Computed values

ZrNbGa(100) surface in P4/nmm, tetragonal, 9.6 Å thick by optB88-vdW -> work function 3.9 eV
Co2ZrGe2(100) surface in I4/mmm, tetragonal, 7.5 Å thick by r²SCAN -> work function 4.5 eV
Mg3TaPd4(110) surface in P4/mmm, tetragonal, 8.3 Å thick by HSE06 -> work function 4.0 eV
Hf2TaPt9 in P4/mmm, tetragonal, Mo_Hf defect, 1 out of 4 by r²SCAN -> D(E) averaged from about 0.4 eV below to about 0.4 eV above E_F 0.380 states/eV per atom, spin polarization near the Fermi level 33.21 %, net spin magnetisation per cell 3.882 μB, max. atomic spin moment m_s 2.511 μB
HgZnCd2S4 in Amm2, orthorhombic by PBEsol -> isotropic aggregate V_P 4.062 km/s, transverse sound velocity v_t of the polycrystalline aggregate 1.893 km/s, θ_D^el 221.6 K
Ag2Cu3 in P42/m, Cd substituting for Cu (next to 6 Ag and 6 Cu), 1 in 18 by PBEsol -> substitutional energy -0.1 eV
V2Pt in Fmmm, orthorhombic by HSE06 -> calculated energy band gap 0.0 eV
Ti9FeAu17 in I4mm, tetragonal by r²SCAN -> cell parameter a 10.25 angstrom, unit-cell parameter c 8.524 angstrom